amorphous In-Ga-Zn oxide (In:Ga:Zn = 2:3:1), metal atom (of those within 4 Å) whose 1s level changes most at interstitial H (charge +1) / LAK ΔSCF on r²SCAN geometries (remark: not checked against measurements; a learned potential made the glass; some sites aren't minima in HSE06; some sites include a lasting rearrangement of the glass) / 1-sigma scatter of the In 3d core-electron binding energy shift (ΔCEBE) across 12 sites where the atom concerned is indium: 0.21 eV